Simulation summary

tetragonal CoNi₂Sn₆ (I4/mmm) (-2.4% isotropic strain within the (001) plane) was studied in WC, where its cell volume per atom equals 19 A^3/atom.

BN (Fmm2) (-3.6% biaxial strain in the (010) plane, other dimensions held) was studied in GFN1-xTB (tight binding), where its strain energy per atom equals 90.02 meV/atom and its mean in-plane stress σ_∥ (positive = tensile) equals -47.39 GPa.

orthorhombic HfZr₂SiO₈ (C222) was studied in PBE, where its computed E_g equals 3.5 eV.

Within PBE, CuPdNiGa (F-43m) is found to have an E_form of -0.3 eV atom⁻¹.